{"formula": "CH₃CH₂I on the (111) surface of iridium precovered with 4.8 iodine atoms per nm²", "case": "lateral cell area: 1.03 nm²", "xc": "r2SCAN+rVV10//rev-vdW-DF2", "remark": "the same calculation in rev-vdW-DF2 missed its lab check on clean surfaces", "adsorption energy (negative values indicate binding) [eV]": -0.76, "coverage-induced change in adsorption energy from the clean surface (positive if weaker) [eV]": 0.66}
{"formula": "H₂ adsorbed on a silicon-terminated TaSi₂(101̄2) slab precovered with 9.2 chlorine atoms per nm²", "case": "lateral cell area: 1.53 nm²", "xc": "optB88-vdW//rev-vdW-DF2", "remark": "the same calculation in rev-vdW-DF2 missed its lab check on clean surfaces; the surface itself rearranges; the layer rearranges into a lower form than its reference; may include a further rebuilding of the surface; the layer is metastable", "adsorption energy (negative values indicate binding) [eV]": -0.08, "coverage-induced change in adsorption energy from the clean surface (positive if weaker) [eV]": 0.00}
{"formula": "Ru(dmbd)(CO)3 adsorbed on Ru(10-15) precovered with 5.9 CO per nm²", "case": "1.69 nm² cell, dmbd: 2,3-dimethylbutadiene", "xc": "optB88-vdW//rev-vdW-DF2", "remark": "the same calculation in rev-vdW-DF2 missed its lab check on clean surfaces", "adsorption energy (negative values indicate binding) [eV]": -4.26}
{"formula": "Si-terminated Mo₃Si(110) with 5.9 F per nm² preadsorbed plus a further adsorbed F atom", "case": "lateral cell area: 1.35 nm²", "xc": "rev-vdW-DF2", "remark": "this method missed its lab check on clean surfaces", "adsorption energy (negative values indicate binding) [eV]": -4.41, "coverage-induced change in adsorption energy from the clean surface (positive if weaker) [eV]": 0.68}
{"formula": "ScCp3 adsorbed on Al/Sc-terminated Al3Sc(111) precovered with 10.3 Sc per nm²", "case": "lateral cell area: 2.03 nm²", "xc": "RPBE//rev-vdW-DF2", "remark": "the same calculation in rev-vdW-DF2 missed its lab check on clean surfaces; an adsorbed state may be short-lived; it may split as it lands", "adsorption energy (negative values indicate binding) [eV]": -0.79}
{"formula": "CO on GaN(0001) with 0.75 F per top Ga atom", "case": "molecular adsorption, coverage 0.95 nm⁻²", "xc": "RPBE-D3//r2SCAN+rVV10", "remark": "not checked against measurements; the slab has an unscreened polarization field", "E_ads (negative for stable adsorption) [eV]": -0.74}
{"formula": "InMe3 adsorbed on α-cristobalite SiO2(101) with 4.9 OCH3 per nm²", "case": "molecular adsorption, coverage 0.61 nm⁻²", "xc": "ωB97M-V//r2SCAN+rVV10", "remark": "not checked against measurements; at best metastable, as a reacted form is lower in r2SCAN+rVV10", "E_ads (negative for stable adsorption) [eV]": -0.81}
{"formula": "pyridine adsorbed on AlN(0001), with OH on three in four of the top Al atoms and H2O on the rest", "case": "molecular adsorption, coverage 1.00 nm⁻²", "xc": "HSE06-D3//r2SCAN+rVV10", "remark": "not checked against measurements; the slab has an unscreened polarization field; the surface is metastable, as it has a lower form", "E_ads (negative for stable adsorption) [eV]": -0.61}
{"formula": "acetic acid adsorbed on Ge(100)-(2×1), with one SH and one H on each dimer, and every SH on the same side of the row", "case": "molecular adsorption, coverage 0.78 nm⁻²", "xc": "r2SCAN+rVV10", "remark": "not checked against measurements", "E_ads (negative for stable adsorption) [eV]": -0.63}
{"formula": "AlEt3 adsorbed on fluorinated bixbyite In2O3(111), with 3.4 bridging F per nm²", "case": "molecular adsorption, coverage 0.56 nm⁻²", "xc": "RPBE-D3//r2SCAN+rVV10", "remark": "not checked against measurements; counts from the monomer, though the vapour can be largely dimers; at best metastable, as a reacted form is lower in r2SCAN+rVV10", "E_ads (negative for stable adsorption) [eV]": -1.63}
{"formula": "N₂H₄* on (CH₃)₃CN-precovered Mo(110), 2.9 (CH₃)₃CN nm⁻²", "case": "lateral cell area: 1.75 nm²", "xc": "rev-vdW-DF2", "remark": "this method missed its lab check on clean surfaces", "adsorption energy (negative values indicate binding) [eV]": -1.15}
{"formula": "Ti(N(CH3)2)2Cl2 adsorbed on Al-terminated γ-TiAl(110) precovered with 7.3 CH3 per nm²", "case": "1.37 nm² cell", "xc": "RPBE//rev-vdW-DF2", "remark": "the same calculation in rev-vdW-DF2 missed its lab check on clean surfaces; the surface itself rearranges; the layer rearranges into a lower form than its reference; an adsorbed state may be short-lived", "adsorption energy (negative values indicate binding) [eV]": 0.48}